Computed values

| Crystal | Case | Method | Remark | Mean length of the stretching bonds [Å] |
|---|---|---|---|---|
| amorphous SiO₂ with a surface OH density of 4.1 nm⁻² | band of the O-H stretch of OH bonded to Si (2 modes per cell) at the reacting site after the step O-H* + O-HfBr3* → (O)2HfBr2* + HBr (earlier: HfBr4 binds at O-H and loses Br as HBr), lateral cell size 1.5 nm² | DFT (PBEsol) | one small patch, and a learned potential made the glass; the product may have lower forms | 0.971 |
| bare α-Al₂O₃(0001) slab | band of the Si-O stretch of O bonded to three Al and Si (mixed with the symmetric Al-O stretch of O bonded to three Al and Si; one mode per cell) at the reacting site after the step SiMe3Cl → SiMe3* + Cl*, lateral cell size 1.4 nm² | rev-vdW-DF2 | other bonds also changed, which the equation doesn't show; the product may have lower forms | 1.745 |